Computed values

* cubic Ag2O (Pn-3m): HSEsol calculated E_g (direct) 1.195 eV; vs measured: band gap = 1.46 eV (p-type)
* SnGe3 (R3m), (11-20) surface, 4.2 Å film, hydrogen-capped: r2SCAN IP 5.12 eV
* GaSb(110) surface, 10.8 Å film: rev-vdW-DF2 electron affinity 4.29 eV; vs measured: electron affinity = 4.06 eV (single crystal, (110) face, photoelectric threshold minus gap)
* Al3LuO6 (Cm, No. 8): MACE-MPA-0+D3(BJ) (machine-learned potential) mean atomic volume 10.8 Å³/atom
* Ag3PS4 (Pmn21, No. 31): PBE+D3(BJ) (remark: doubtful: it includes the strain energy of another functional's geometry) enthalpy of formation -0.23 eV per atom
* L10 PtNi(110) surface (P4/mmm, No. 123), 5.7 Å film: PBEsol ⟨d_NN⟩ 2.559 Å, slab thickness between the outermost nuclei 3.719 Å, min. internuclear distance 2.542 Å
* ZnSn5O6 (Pm, No. 6): PBE+D3(BJ) static dielectric constant ε_0 17.5
* AlGaO3(10-11) surface (R-3, No. 148), 8.1 Å film: PBEsol IP 7.27 eV
* fcc Mg(001) surface, 20.3 Å film: PBE ⟨d_NN⟩ 3.179 Å, slab thickness between the outermost nuclei 17.92 Å, min. internuclear distance 3.173 Å
* GaSc3Zn2O8 (R-3m, No. 166): r2SCAN+D3(BJ) enthalpy of formation -2.90 eV per atom
* Nb2PdS6 (C2/m, No. 12), ultrathin sheet, 1 layer: LDA (remark: doubtful: it includes the strain energy of another functional's geometry) enthalpy of formation -0.91 eV per atom
* AgCuSn, (001) film, about 13 Å thick, with In for the outermost Sn: r2SCAN+D3(BJ) (remark: doubtful) D(E) averaged from about 0.2 eV below to about 0.2 eV above E_F 0.391 states/eV per atom
* W4S5Se3 (Cm), sheet, 1 layer: LDA calculated bandgap energy 1.86 eV
* CsBrF4 (Immm, No. 71), neutral Cs monovacancy (V_Cs), 24-atom cell: PBEsol net spin magnetic moment per cell 0.997 μB, highest spin moment of any atom 0.062 μB
* ordered Ta0.5Nb0.5C (R-3m, No. 166): r2SCAN lattice parameter a 3.165 Å, unit cell dimension c 30.99 Å
* VNbTa2Ti2C6 (Amm2, No. 38): PBEsol (remark: doubtful: it relaxed to a cell whose proportions differ from the given one's by over 8%) D(E) averaged from about 0.4 eV below to about 0.4 eV above E_F 0.384 states/eV per atom